First-principles data

With r²SCAN, we obtain for Cs3NaSi4 [Cmcm] a ΔE_hull of 10 meV/atom, an atomization energy per atom of 2.87 eV/atom and a density of 3.16 g/cc.

Calculations on HoCsGeSe₃ [P2₁/m, No. 11] with r2SCAN+rVV10 yield an enthalpy of formation of -1.45 eV/atom.

Calculations on V₂CrGaO₆ [R3, No. 146] with r2SCAN+U yield a first-neighbor distance r(Ga–O) of 1.92 Å, a first-neighbor distance r(Cr–O) of 1.97 Å and a first-neighbor distance r(V–O) of 1.97 Å.

With r²SCAN, we obtain for SnRh₂Ca₆ [Immm, No. 71] a volume of 27.9 Å3/atom.

With r²SCAN, we obtain for La3Ni4Al4 [I-43m] an enthalpy of formation of -0.49 eV/atom.

Calculations on LaZnAl2 [Pnma] with r²SCAN yield a mean atoms-in-molecules (AIM) basin volume for La of 24.5 Å^3, a mean atoms-in-molecules (AIM) basin volume for Zn of 24.8 Å^3 and a mean atoms-in-molecules (AIM) basin volume for Al of 19.9 Å^3.

With r²SCAN, we obtain for Mg₂K₂CsF₇ [I4/mmm, No. 139] a first-neighbor distance r(Mg–F) of 1.97 Å, a first-neighbor distance r(K–F) of 2.61 Å and a first-neighbor distance r(Cs–F) of 2.88 Å.

With r²SCAN, we obtain for ScPt2Si2 [C2/m] a Re ε_r at 633 nm wavelength of 0.48 and an ε_2 at 633 nm of 15.

With r²SCAN, we obtain for Ca2Pd5Au4 [Fmmm] a C_abs/V of a small sphere in water (400–700 nm) of 20 μm²/μm³ and a C_abs/V of a small sphere in water (700–1350 nm) of 5.7 μm²/μm³.

Calculations on NpRb₂O₄ [I4/mmm, No. 139] with r²SCAN yield a first-neighbor distance r(Np–O) of 1.91 Å and a first-neighbor distance r(Rb–O) of 2.92 Å.

Calculations on Ti₄PaS₈ [R3̄m, No. 166] with r²SCAN yield a first-neighbor distance r(Ti–S) of 2.43 Å and a first-neighbor distance r(Pa–S) of 2.64 Å.

Calculations on C₆H₁₆In₂N₂Se₅ [C2/c, No. 15] with r2SCAN+rVV10 yield an electron effective mass for density of states calculations of 4.0 m_e, a N_c at 300 K of 2e+20 cm⁻³, an energy separation to the next conduction band of 0.66 eV, an effective mass (holes) of 7.2 m_e, a density of states effective mass of holes of 7.1 m_e and an effective DOS N_v (T = 300 K) of 4.8e+20 cm⁻³.